Compound, Space group, System, Functional, Remark, DD/DH at 100 °C, DD/DH at 400 °C, DD/DH at 800 °C
Ti₃SiC₂ (titanium silicocarbide), P6₃/mmc, "H diffusing interstitially, without tunneling correction, no direction given", r2SCAN + harmonic transition-state theory, not checked against measurements, 0.74, 0.72, 0.72